DFT results

Within r2SCAN+D3(BJ)-ATM, Ba$_3$SrGe$_2$S$_8$ in Pm, #6 (remark: doubtful: it includes the strain energy of another functional's geometry) is found to have a formation energy of -1.78 eV per atom.
Within SevenNet-0 (machine-learned potential), InBPSb in R3m, #160 (remark: doubtful: it relaxed to a cell whose proportions differ from the given one's by over 8%) is found to have a formation energy of 0.22 eV per atom.
Within DFT-LDA, Mo$_2$Ru$_3$Ni in P-6m2, #187 is found to have a formation energy of 0.11 eV per atom.
Within PET-OMat-S (machine-learned potential), LiTlS in P3m1, #156 is found to have a formation energy of -0.76 eV per atom.
ordered AlP$_{0.25}$As$_{0.75}$ in Pm, #6 was studied in PBEsol+D3, where its formation energy equals -0.47 eV per atom.
TiNb3 in P4/nmm was studied in PET-MAD-S 1.6 (machine-learned potential), where its formation energy equals 0.03 eV per atom.
ordered Sn$_{0.5}$Ge$_{0.5}$As in I-42d, #122 was studied in HSE06 hybrid DFT, where its formation energy equals 0.17 eV per atom.
Within DFT (PBEsol), AgGa$_3$As$_2$Se$_2$ in P-4m2, #115 is found to have a formation energy of -0.35 eV per atom.
SbBP2 in P3m1 was studied in r2SCAN meta-GGA, where its formation energy equals 0.18 eV per atom.
Within r2SCAN meta-GGA, Zn$_2$CdSe$_2$Te in Cmc2$_1$, #36 is found to have a formation energy of -0.72 eV per atom.
Ca$_4$Te$_3$O in Pm-3m, #221 was studied in HSE06 hybrid DFT (remark: doubtful: it includes the strain energy of another functional's geometry), where its formation energy equals -1.70 eV per atom.
SrCa$_2$Ni$_3$Si$_6$ in C2/m, #12 was studied in r2SCAN+rVV10, where its formation energy equals -0.59 eV per atom.
Within rev-vdW-DF2, CsLiHfBr4Cl2 in C2 is found to have a formation energy of -1.93 eV per atom.
Within DFT (PBEsol), YZn$_3$Ga$_4$ in P4/mmm, #123 is found to have a formation energy of -0.26 eV per atom.
Sc$_4$Ga$_3$N$_7$ in Immm, #71 was studied in DFT (PBEsol), where its formation energy equals -1.21 eV per atom.
TiPt$_2$S$_2$Se$_4$ in P3m1, #156 was studied in HSE06+D3(BJ) (remark: doubtful: it includes the strain energy of another functional's geometry), where its formation energy equals -0.75 eV per atom.
Within DFT-LDA, Sn$_2$PbSi in I-42d, #122 (remark: doubtful: it includes the strain energy of another functional's geometry) is found to have a formation energy of 0.18 eV per atom.
ScIn$_2$Al in P4/mmm, #123 was studied in vdW-DF2, where its formation energy equals -0.15 eV per atom.
Within r2SCAN meta-GGA, GeSi$_3$C$_3$Sn in Cm, #8 is found to have a formation energy of 0.26 eV per atom.
Within MS-PBEl, SnWSe$_2$Te$_2$ in P3m1, #156 (remark: doubtful: it includes the strain energy of another functional's geometry) is found to have a formation energy of -0.06 eV per atom.
Within DFT (PBEsol), K$_2$ZnSnTe$_4$ in I-42m, #121 is found to have a formation energy of -0.60 eV per atom.
Within SOGGA, Cd$_2$MnSe$_3$ in P6$_3$mc, #186 (remark: not the ground state) is found to have a formation energy of -0.39 eV per atom.
Within r2SCAN meta-GGA, AgAsS in Pnma, #62 is found to have a formation energy of -0.14 eV per atom.
Ba$_2$SnS$_3$ in C2/c, #15 was studied in MS2 (remark: doubtful: it includes the strain energy of another functional's geometry), where its formation energy equals -1.65 eV per atom.
ordered Cd$_{0.25}$Zn$_{0.75}$O in P-4m2, #115 was studied in r2SCAN meta-GGA, where its formation energy equals -1.52 eV per atom.
Within r2SCAN meta-GGA, BiCuOS in P4/nmm is found to have a formation energy of -0.77 eV per atom.
GaAlBi2 in I-42d was studied in PBEsol+D3(BJ) (remark: doubtful: it includes the strain energy of another functional's geometry), where its formation energy equals 0.15 eV per atom.
Y3Au2Zn in P4/mmm was studied in DFT (PBEsol), where its formation energy equals -0.70 eV per atom.
Within PET-OMAD-S (machine-learned potential), Y$_3$Ag$_2$Al in P-3m1, #164 is found to have a formation energy of -0.37 eV per atom.
Within BLYP, L12 TaIr$_3$ in Pm-3m, #221 is found to have a formation energy of -0.69 eV per atom.
Within r2SCAN meta-GGA, MgCdSi$_2$Sb$_2$As$_2$ in C2, #5 is found to have a formation energy of -0.16 eV per atom.
Within PET-OMAD-S (machine-learned potential), Mg2Hf2Zr in I4/mmm is found to have a formation energy of 0.04 eV per atom.